Calculated properties

formula, case, theory, remark, displacement of the Si atom toward the vacuum [Å], number of unbroken bonds between the Si atom and the surface
a-SiO2 with free OH at 1.4 per nm², "top Si atom (originally bonded to 4 O) carrying 3 HCOO (the surface has 3 H on its O atoms), 1.45 nm² supercell", r2SCAN+rVV10, "a state is an ion pair, not a neutral adsorbed molecule; a state may be metastable; another Si also takes a fifth neighbour, which the equation doesn't show; one patch of a glass that a learned potential made; the site is in a strained three-membered ring; the surface is metastable, as it has a lower form", 1.14, 0